Calculated properties

With r2SCAN meta-GGA, we obtain for MgZnO2, Pmc2₁ phase, with 6.25% of Mg replaced by Mo (1.3 × 10^21 cm^-3) (ordered alloy, periodic array of neutral dopants, at the undoped r2SCAN lattice, site symmetry 1) (remark: not checked against measurements; another form is close in energy, and other methods may prefer it) an interatomic distance from Mo averaged over its first nearest neighbors (1NN) of 2.051 angstrom, a distance from Mo to its closest neighboring atom of 1.994 angstrom, a length of the longest bond between molybdenum and its nearest neighbours of 2.092 angstrom, a Mo displacement from the substitutional site of 0.35 angstrom, a total moment μ_tot per dopant of 3.02 μB and a mean nearest-neighbour distance at the substitution site in the pristine host of 1.964 angstrom.